First-principles data

| Crystal | Case | Functional | Remark | Fermi contact term for ⁶⁹Ga [MHz] | Axial hyperfine coupling constant b of ⁶⁹Ga (with A∥ = a + 2b) [MHz] |
|---|---|---|---|---|---|
| wurtzite GaN | Fe_Ga–In_Ga center, charge 0, spin 5/2, about Cs symmetry, nucleus: Ga with 4 N at 1.94 to 1.95 Å, 3.17 Å from the atom with the most spin, mean of 2 alike | DD-PBE0 on HSE06 geometries | the isotropic part lacks core polarization | 6.76 | 0.97 |